Computed values

| Compound | Symmetry | System | Functional | Nearest-neighbor distance averaged over all atoms [Å] | Extent of the slab's atomic coordinates along the surface normal [Å] | Shortest interatomic contact [Å] |
|---|---|---|---|---|---|---|
| ZrMnPt2 | I-4m2 | (100) surface, 3.9 Å film | PBEsol | 2.660 | 3.881 | 2.640 |